* amorphous SiO2 with 4.1×10¹⁴ OH/cm², reaction Al(iBu)3 → AlC8H18* + C4H9* (Al(iBu)3 = triisobutylaluminium), 1.45 nm² periodic slab model: HSE06-D3(BJ)//r²SCAN+rVV10 (remark: r2SCAN+rVV10 missed its lab check on barriers; one patch of a glass that a learned potential made; the slab has a lower form) activation energy Ea referenced to the adsorbed state 1.24 eV, transition-state energy relative to the separated reactants -0.31 eV
* (2×1)-reconstructed Si(100) carrying one F on every dimer atom, etch step (*Ge)2(*GeF)SiF + F(g) → (*Ge)2SiF2 + *GeF• (F• breaking the Si-Ge dimer bond, from the Si side; Ge in place of three of the site's Si neighbours), in-plane supercell area: 1.18 nm2: r²SCAN+rVV10 (remark: this method missed its lab check on barriers; no saddle was found; semilocal DFT tends to lower or remove radicals' barriers) activation barrier relative to the initial state 0.00 eV
* otherwise clean 2×1 surface of fully strained Si0.5Ge0.5(001) on Si, in-plane strain −2.0%, reaction CH2* → CH* + H* (decomposition of an adsorbed fragment; the group's H moves to a surface Si atom that is two bonds from its site) bridging the two atoms of one dimer (Si and Si), 2.36 nm² simulation cell: RPBE//r²SCAN+rVV10 (remark: r2SCAN+rVV10 missed its lab check on barriers; one random arrangement of the alloy) ΔE‡ 2.20 eV, reverse activation barrier Ea(rev) 1.72 eV